With r²SCAN, we obtain for cubic Y6Mg23Ga in Fm-3m a shear modulus of 26.0 GPa, a Young's modulus of 65.1 GPa, a Poisson ratio of 0.25, a density of 2.63 g/cm³, a hydrostatic bulk modulus of 43.7 GPa and a universal anisotropy index of 1.1.

Calculations on CoFeN2 in R3m with r²SCAN yield an absorption of a small sphere in water (400 to 700 nm) of 16 μm²/μm³ and an absorption of a small sphere in water (700 to 1350 nm) of 5.1 μm²/μm³.

Calculations on tetragonal Y2PdIn8 in P4/mmm with r²SCAN yield an interband ε2 (0.5 eV) of 67, an interband ε2 (0.75 eV) of 53, an interband ε2 (1 eV) of 42, an interband ε2 (1.25 eV) of 37, an interband ε2 (1.5 eV) of 33 and an interband ε2 (2 eV) of 28.

With r2SCAN+rVV10 shifted to the HSE06 gap, we obtain for monoclinic RbAgTmCl5 in C2/c a refractive index at 589 nm (at 28° from a) of 1.72, a refractive index at 589 nm (at 44° from c) of 1.75 and a refractive index at 589 nm (along b) of 1.76.